{"formula": "barium strontium gallium fluoride BaSrGa2F10", "sg": "No. 44", "xc": "PET-MAD-S 1.6+D3(BJ) (machine-learned potential)", "atomic volume [Å^3/atom]": 15.4}
{"formula": "HgZn3STe3", "sg": "R3m", "xc": "DFT-PBEsol", "atomic volume [Å^3/atom]": 27.2}